Simulation summary

[PBEsol+DMFT] Cd4FeOSe4 in I-4, (100) surface plane, 4.5 Å slab: largest long-lived d-shell local moment in the paramagnetic state = 3.334 μB, largest instantaneous d-shell moment m_inst = 3.410 μB
[PBEsol] Hf3Ti2C2N3 in Imm2, neutral vacant hafnium site (VHf) (site 3 of 3), 50-atom simulation cell: D(E) averaged from about 0.4 eV below to about 0.4 eV above EF = 0.240 states/eV per atom
[rev-vdW-DF2] Ta2W4PS9Se2 in P1, middle dopant–dopant configuration: D(E) averaged from about 0.4 eV below to about 0.4 eV above EF = 0.416 states/eV per atom
[TPSS] NaLiTe in Pnma, (010) surface plane, 9.1 Å slab: electron affinity χ = 2.24 eV
[HSE06] Zr2S in P-3m1, selenium-on-sulfur substitution (SeS), 1 out of 9: D(E) averaged from about 0.4 eV below to about 0.4 eV above EF = 0.328 states/eV per atom
[r2SCAN] MgY2Cu2 in P4/mbm, neutral Y interstitial, 30-atom cell: D(E) averaged from about 0.4 eV below to about 0.4 eV above EF = 0.685 states/eV per atom
[r2SCAN] Cd2MgHg3Zn2S8 in C2: hole effective mass (harmonic mean over directions) = 0.376 m_e, mixing enthalpy with respect to C2 CdHg2ZnS4 and C2 CdMg2ZnS4 = -0.064 meV/atom
[AM05] Rb2Cd2SSe2 in C2/m, (110) surface plane, 8.1 Å slab (remark: doubtful: it includes the strain energy of another functional's geometry): surface energy σ = 0.28 J m⁻²
[HSE06] In2F3 in C2/m, (010) surface plane, 8.6 Å slab: computed energy band gap = 2.08 eV
[r2SCAN] Ti3Pt5 in P4/mmm, (110) surface plane, 7.0 Å slab: electron work function = 4.59 eV
[PBEsol] RuGa2Al6 in P31m, neutral ruthenium antisite on the aluminum site (RuAl) (13-fold site), 27-atom simulation cell: D(E) averaged from about 0.4 eV below to about 0.4 eV above EF = 0.372 states/eV per atom
[r2SCAN+SOC] MgRhSi2 in Cmcm, neutral N interstitial, 32-atom cell: D(E) averaged from about 0.4 eV below to about 0.4 eV above EF = 0.243 states/eV per atom